Calculations on the ordered Ga0.5Al0.5As (11-20) surface (P-3m1) (5.6 Å slab) with r2SCAN+rVV10+SOC (remark: doubtful: the cell's symmetry or starting geometry may have kept it from a lower structure) yield a work function Φ of 5.39 eV.

Calculations on the Rh2LaP2 (100) surface (P4/nmm) (8.3 Å slab) with hybrid DFT (HSE06) (remark: doubtful) yield a work function Φ of 3.96 eV.

Calculations on the TiSiSb (100) surface (P4/nmm) (9.0 Å slab) with r2SCAN+D3(BJ)-ATM yield a work function Φ of 4.35 eV.

With DFT-PBEsol, we obtain for the BiAgMg (110) surface (F-43m) (16.4 Å slab) a work function Φ of 4.11 eV.